First-principles data

According to r2SCAN meta-GGA, an O atom (bonded to 2 Ga and 1 Zn; 2.77 Å from the defect) at an O vacancy holding one H (charge -1; as H on metal; the missing O was bonded to 1 Ga and 3 Zn; nearest metals Ga at 1.7 Å, Zn at 1.8 Å, Zn at 2.1 Å, Ga at 3.7 Å and In at 3.7 Å) in amorphous InGaZnO4 of low density (4.75 g/cm³) (remark: not checked against measurements; a learned potential made the glass; it may ionize in a larger cell; metals trap two of the electrons, and in HSE06 such forms are almost never as stable as charge +1; without the cell's charged background, about 0.2 eV higher per unit of positive charge; with the core hole its sign may differ) has an initial-state O 1s core-level shift (CLS) from the mean O binding energy in the defect-free film of -0.49 eV and a ΔE_B(O 1s, initial state) with respect to the same site in the defect-free cell of 0.02 eV. At the r2SCAN meta-GGA level, an O atom (bonded to 2 Ga and 1 Zn; 3.48 Å from the defect) at an O vacancy holding two H (charge 0; as two H on metals; the missing O was bonded to 3 In and 1 Zn; nearest metals In at 2.1 Å, Zn at 2.3 Å, In at 2.5 Å, In at 2.6 Å and Zn at 3.4 Å) in amorphous indium gallium zinc oxide with an atomic ratio of In:Ga:Zn = 1:1:2 (remark: not checked against measurements; a learned potential made the glass; includes a lasting rearrangement of the glass; with the core hole its sign may differ) shows an initial-state O 1s core-level shift (CLS) from the mean O binding energy in the defect-free film of 0.48 eV and a ΔE_B(O 1s, initial state) with respect to the same site in the defect-free cell of 0.10 eV.